Calculated properties

fluorinated m-HfO2(001) with 7.6 bridging F/nm², surface Hf atom (bonded to 4 O and 2 F, and to N of the adsorbate; 1.0 Å below the adsorbate-free surface's top heavy atom) beside intact adsorbed aniline, adsorption density 0.95 nm⁻² by r2SCAN ΔSCF on r2SCAN+rVV10 geometries (remark: its lab check passed, but had no case like this; one of several forms of this termination; the surface is metastable, as it has a lower form; its calibration, in a metal, may not carry over; less sure for a transition metal in a compound) -> binding energy Eb of the hafnium 4f7/2 level with respect to the vacuum level of the surface without adsorbates (calibrated to one measured line) 22.52 eV
OH-terminated amorphous InGaZnO4 (6.9 OH nm⁻²), Hf atom (in C4H13HfN2O; bonded to O and 2 N, and to 2 O of the surface) of the adsorbed product of the step O-Hf(NMe2)3* + H2O → O-Hf(NMe2)2(OH)* + HNMe2 (earlier: Hf(NMe2)4 binds at O-H and loses NMe2 as HNMe2), adsorption density 0.86 nm⁻² by HSE06 ΔSCF on r2SCAN+rVV10 geometries (remark: its lab check passed, but had no case like this; one small patch, and a learned potential made the glass; the surface is metastable, as it has a lower form; its calibration, in a metal, may not carry over; the product may have lower forms; less sure for a transition metal in a compound) -> binding energy Eb of the hafnium 4f7/2 level with respect to the vacuum level of the surface without adsorbates (calibrated to one measured line) 20.72 eV